Calculated properties

HSE06 gives a Hf vacancy in m-hafnium oxide (charge -1, spin 1/2, about C1 symmetry, nucleus: O with 1 O at 1.32 Å and 1 Hf at 2.73 Å, part of the defect and with the most spin) (remark: the state is in doubt) a principal ¹⁷O hyperfine value (smallest in size) of 56.3 MHz, a principal ¹⁷O hyperfine value (middle in size) of 60.1 MHz, a principal ¹⁷O hyperfine value (largest in size) of -273 MHz and a core-polarization part of the isotropic ¹⁷O hyperfine coupling of 92.3 MHz. HSE06 gives C on the O site in alpha-quartz silica (charge -1, spin 1/2, about C1 symmetry, nucleus: O with 2 Si at 1.61 to 1.66 Å, 2.77 Å from the atom with the most spin) a principal ¹⁷O hyperfine value (smallest in size) of -0.18 MHz, a principal ¹⁷O hyperfine value (middle in size) of -0.53 MHz, a principal ¹⁷O hyperfine value (largest in size) of -8.66 MHz and a core-polarization part of the isotropic ¹⁷O hyperfine coupling of 1.86 MHz. HSE06 gives Fe on Al's site in α-Al2O3 (R-3c) (charge +2, spin 3/2, about C3 symmetry, nucleus: O with 4 Al at 1.84 to 2.00 Å, 3.48 Å from the atom with the most spin, mean of 3 alike) a principal ¹⁷O hyperfine value (smallest in size) of -0.03 MHz, a principal ¹⁷O hyperfine value (middle in size) of -0.04 MHz, a principal ¹⁷O hyperfine value (largest in size) of -1.97 MHz and a core-polarization part of the isotropic ¹⁷O hyperfine coupling of 0.32 MHz.